- Ag2Au4Pd5 in No. 2: PET-MAD-S 1.6 (machine-learned potential) formation energy -0.08 eV/atom
- Zn4Pd5Ta in No. 123: PET-MAD-S 1.6 (machine-learned potential) formation energy -0.53 eV/atom